DFT results

Q: What does r²SCAN give for Cs2CdF4 (I4/mmm)?
A: The electrons per atom (filled shells, Cs 5p) is 5.9, the band centre from the valence band top (filled shells, Cs 5p) is -5.46 eV, the electrons per atom (filled shells, Cd 4d) is 9.9, the band centre from the valence band top (filled shells, Cd 4d) is -5.05 eV, the electrons per atom (filled shells, F 2p) is 5.8 and the band centre from the valence band top (filled shells, F 2p) is -1.45 eV.

Task: estimate the r²SCAN result for Zr2Ti (Pnma).
Answer: volume 21.5 Å³ per atom